formula, symmetry, case, theory, result, lab value
Li5Fe3O8, C2/m, -, r2SCAN+U, ρ_calc 3.94 g/cm3; energy above the lowest-energy combination of other phases 28 meV atom⁻¹, -
AuCu3-type In3Y, -, ISPIN = 1, r²SCAN, bulk elastic modulus 61 GPa, -
half-Heusler IrZrSb, -, -, r2SCAN+rVV10, net spin moment 0.00 μB/atom, -
BeLaB, P63/mmc, -, r²SCAN, ρ_calc 5.33 g/cm3; cohesion energy 4.61 eV atom⁻¹; DOS at the Fermi level 0.893 per eV per atom, -
Lu2WO6, P312, -, r²SCAN, net spin moment 0.00 μB/atom, -
LiLu2O3(OH), R3m, -, PBE0, theoretical direct band gap 5.84 eV; ρ_calc 7.70 g/cm3, -
MoCrO4, P-421m, -, r2SCAN+U, net spin moment 0.67 μB/atom, -
MoNbF8, Cmmm, -, r2SCAN+U, volume 12.8 Å3/atom, -
NaBaAs, Pnma, -, an optimally tuned hybrid (PBE-based), tuned fraction of short-range exact exchange 29.8 %; Wannier spread Ω of the orbital used for tuning 3.97 Å², -
NbHf2YO8, P1, -, r²SCAN, ΔHf -3.57 eV atom⁻¹, -
MgHgO2, P63/mmc, -, PBEsol, net spin moment 0.00 μB/atom, -
ScKTe2, R-3m, -, HSE06, net spin moment 0.00 μB/atom, -
Bi8Mg11, P-3m1, -, PBE, ρ_calc 5.68 g/cm3; energy above the lowest-energy combination of other phases 44 meV atom⁻¹; cohesion energy 2.10 eV atom⁻¹; DOS at the Fermi level 0.39 per eV per atom, -
TiSrF4, I41/amd, -, r²SCAN, ρ_calc 4.31 g/cm3; energy above the lowest-energy combination of other phases 98 meV atom⁻¹; cohesion energy 5.34 eV atom⁻¹, -
RaSrI4, P4/mmm, -, r2SCAN+rVV10, ΔHf -1.95 eV atom⁻¹, -
Bi2Au3K3, R-3m, -, r2SCAN with spin-orbit coupling, r2SCAN+SOC band gap 0.55 eV, -
β-B2O3, Cmc21, -, HSE06, ΔHf -2.47 eV atom⁻¹, B2O3 (phase not stated): formation enthalpy = -1273 kJ/mol (298 K)
Ni2TiP2, P-3m1, -, r2SCAN+rVV10, volume 13.1 Å3/atom, -
PdK2I6, P4/mnc, element: I, r2SCAN+rVV10, Vzz(I) 72.15 10²¹ V/m²; EFG asymmetry parameter η at I 0.06; ¹²⁷I nuclear quadrupole coupling constant 1200.2 MHz; highest ν_NQR(¹²⁷I) 359.8 MHz, -
IrAl2, P6422, -, PBE, volume 14.4 Å3/atom, -
AgCo2SeCl3, P2221, -, r²SCAN, theoretical direct band gap 0.99 eV, -
Ho2S3, R-3, -, r2SCAN+rVV10, energy above the lowest-energy combination of other phases 39 meV atom⁻¹, -
K3MnO4, I-42m, -, r2SCAN+U, ΔHf -1.75 eV atom⁻¹, -
AuBaSb, P63/mmc, -, r²SCAN, ΔHf -1.08 eV atom⁻¹, -